crystal & space group & case & theory & position of the defect's donor level below E$_{CBM}$ [eV] & acceptor ionization energy [eV] & depth of the deepest CTL from the closest band edge [eV] \\
\hline
B4C & Cm & Pt on B's site & r²SCAN, against HSE06's band edges & 2.66 & 1.76 & 1.76 \\